First-principles data

| Formula | Space group | Theory | Remark | Result |
|---|---|---|---|---|
| GdNiSi3 | Cmmm | r2SCAN+rVV10 | - | shear modulus G 95 GPa; Young modulus 229 GPa |
| rhombohedral CrSiS<sub>3</sub> | R-3 | DFT-HSE06 | - | calculated band gap 2.48 eV |
| HfTi4N4 | I4/m | r2SCAN+DMFT at 600 K with no U on the anions, paramagnetic, from the conductivity under 0.5 eV | - | effective plasma frequency ω<sub>p</sub> from the DMFT optical spectral weight below 0.5 eV 4.74 eV |
| triclinic ZnMoO<sub>4</sub> (zinc molybdate) | P-1 | r2SCAN with independent particles and HSE06's gap | - | Abbe's number 30.7; polarization-dependent absorption edge shift 0.09 eV; high-frequency dielectric constant ε<sub>∞</sub> in the independent-particle approximation 3.77; photovoltaic efficiency limit for an absorber thickness of 500 nm 0.0 %; abs. coeff. (589 nm) 0.00 per μm |
| tetragonal Ni<sub>4</sub>Zn<sub>3</sub>Ge | I4/mmm | DFT-r2SCAN | - | v<sub>F</sub> (rms) 5.34 10⁵ m/s; plasma energy along the a direction 5.30 eV; plasma frequency for light polarized along b 5.30 eV; ω<sub>p</sub> (E ∥ c) 7.46 eV |
| cubic Sc<sub>2</sub>OsPt | Fm-3m | r2SCAN+rVV10 | - | density 11.82 g/cm3; E<sub>compound</sub> − E<sub>competing</sub> phases 42 meV per atom; atomisation energy per atom 6.69 eV/atom; DOS at E<sub>F</sub> 0.21 per eV per atom |
| orthorhombic TmZr<sub>2</sub>Pb | Cmcm | r2SCAN with the coupling to phonons | - | r2SCAN Sommerfeld coefficient 3.60 mJ/(mol K²) |
| monoclinic GdNbO<sub>4</sub> (gadolinium niobate) | C2/c | Boltzmann equation in r2SCAN | without scattering by spins | max/min LTC anisotropy at 300 K (DFT-r2SCAN + BTE) 1.34; 300 K lattice thermal conductivity (LTC) in the lowest-κ direction from r2SCAN Boltzmann transport calculations 3.85 W/m-K; direction-averaged lattice contribution to the thermal conductivity at 300 K from Boltzmann transport theory at the r2SCAN level 4.63 W/m-K |